DFT results

| Compound | Symmetry | System | Theory | Remark | Surface energy [J/m2] |
|---|---|---|---|---|---|
| Ge1 S1 Y1 | I4/mmm, #139 | (100) surface plane, d_slab = 5.6 Å | rev-vdW-DF2 | doubtful: it includes the strain energy of another functional's geometry | 1.27 |